scandium manganese selenide Sc2MnSe4 (Fd-3m), neutral missing Se atom, 28-atom cell; PBE (remark: doubtful: a reported test of magnetic order or of stability may not show what is said of it); average outward movement of the atoms coordinating the defect site: 0.781 Å; largest host-atom relaxation distance: 2.007 Å
r-BN (R3m), neutral missing B atom, 50-atom cell; r2SCAN+rVV10; average outward movement of the atoms coordinating the defect site: 0.067 Å; largest host-atom relaxation distance: 0.069 Å
ε-AuSn2, neutral Sn on the Au site, 24-atom cell; PBEsol; average outward movement of the atoms coordinating the defect site: 0.147 Å; largest host-atom relaxation distance: 0.375 Å
ordered ZnS0.75Se0.25 (P3m1), neutral missing Zn atom (site 4 of 4), 32-atom cell; PBEsol; average outward movement of the atoms coordinating the defect site: -0.149 Å; largest host-atom relaxation distance: 0.163 Å
bismuth selenide Bi2Se3 (Pnma), neutral Bi on the Se site (site 2 of 3), 40-atom cell; PBE+D3(BJ); average outward movement of the atoms coordinating the defect site: 0.111 Å; largest host-atom relaxation distance: 0.164 Å
Sc2Pd3Al3 intermetallic (P-4m2), neutral Al on the Pd site (next to 6 Al, 2 Pd and 4 Sc), 32-atom cell; PBEsol; average outward movement of the atoms coordinating the defect site: 0.015 Å; largest host-atom relaxation distance: 0.117 Å
GeSi2 (Pm), neutral missing Ge atom (site 2 of 4), 24-atom cell; PBE; average outward movement of the atoms coordinating the defect site: -0.047 Å; largest host-atom relaxation distance: 0.269 Å
Ga4Al2P5Sb (P1), neutral missing P atom (site 4 of 5), 24-atom cell; PBEsol; average outward movement of the atoms coordinating the defect site: -0.103 Å; largest host-atom relaxation distance: 0.608 Å
Ru4Ge3C (R3), neutral missing Ru atom (site 2 of 2), 32-atom cell; PBE (remark: doubtful: the result may have an error that comes from the set-up or the analysis); average outward movement of the atoms coordinating the defect site: 0.420 Å
In2Ga2SSe3 (P3m1), neutral Se-on-S antisite, 32-atom cell; PBE+D3(BJ); average outward movement of the atoms coordinating the defect site: 0.045 Å; largest host-atom relaxation distance: 0.045 Å
rutile CrO2 (P42/mnm), neutral missing Cr atom, 24-atom cell; PBEsol; average outward movement of the atoms coordinating the defect site: 0.173 Å; largest host-atom relaxation distance: 0.225 Å
ordered Mg0.5Zn0.5 (P63/mmc), neutral missing Zn atom, 36-atom cell; PBEsol; average outward movement of the atoms coordinating the defect site: -0.141 Å; largest host-atom relaxation distance: 0.262 Å